| Formula | Case | Theory | Remark | Size of its energy difference between the two domains [eV] |
|---|---|---|---|---|
| an interstitial O at the 180° domain wall on (100) in polar orthorhombic (Pca21) Hf0.5Zr0.5O2 | with the tetragonal pattern reversed and the polar layers in register, cations ordered in planes that alternate along c, charge -2, defect at (0, 0, 0.5) of the non-polar parent's cell, one defect per 51 Å² of wall | r²SCAN+rVV10 | not checked against measurements; uncorrected for its images' field, which can attract the wall | 0.009 |
| Si on the Hf sublattice paired with a missing O atom at the 180° ferroelectric domain wall on (010) in polar orthorhombic (Pca2₁) HfO₂ | with tetragonal displacements continuing across the wall and no slip of the polar layers, defect associate of charge 0 occupying (0, 0, 0) and (0.25, -0.25, 0.25) in reduced coordinates of the nonpolar parent, 3-fold coordinated oxygen site, 53 Å² of wall per associate | r²SCAN on r²SCAN+rVV10 geometries | not checked against measurements; the defect partly reverses its neighbours | 0.405 |